Crystal  Symmetry  Method  Remark  Mixing energy relative to YN and AlN in the Fm-3m structure [meV per atom]
AlY3N4  Pm-3m, no. 221  TPSS  doubtful: it includes the strain energy of another functional's geometry  292.2
Al3YN4  Pm-3m, no. 221  LC-ωPBE  doubtful: it includes the strain energy of another functional's geometry  514.8